DFT results

crystal; symmetry; case; functional; remark; result
hexagonal tin monocarbide; P63mc, hexagonal; -1.6% uniaxial strain along [11-20]; r2SCAN; -; cell volume per atom 15.9 Å³/atom
RePt3; P63/mmc; -; LDA+SOC; doubtful; N(E) within ~0.2 eV of E_F 0.953 states/eV per atom
triclinic C6H14N2Te10; P-1, triclinic; -; rVV10; -; "orientationally averaged effective hole mass (harmonic average) 1.149 mₑ; VRH shear modulus G 7.07 GPa; Hill-averaged Young's modulus 18.31 GPa; VRH Poisson's ratio 0.295"
RuRh2Al3; P-3m1; -; PBEsol; -; cell volume per atom 13.1 Å³/atom
monoclinic ZrHf3C2; Pm, monoclinic; +2% uniaxial strain along [010]; r2SCAN; -; calculated energy gap 0.00 eV
trigonal Sn7In2; P-31m, trigonal; +0.5% biaxial strain in the (0001) plane; r2SCAN; -; "a 5.820 Å; unit-cell parameter c 8.419 Å; density ρ 7.132 g cm⁻³; average nearest-neighbour interatomic distance 3.348 Å; shortest In–neighbor distance in the first coordination shell 3.360 Å; longest In bond length in the first coordination shell 3.443 Å"
tetragonal Al5Cu3NiRh; P4mm, tetragonal; +2% biaxial strain in the (100) plane, other dimensions held; SevenNet-0 (machine-learned potential); -; "E(ε) − E(0) 9.389 meV per atom; avg. in-plane stress (+ = tension) 5.363 GPa"
CdH12TeO9; R3; on the lattice of MgH12TeO9; PBEsol; -; "average nearest-neighbour interatomic distance 1.181 Å; average nearest-neighbor distance at the 6-coordinate Cd site 2.279 Å"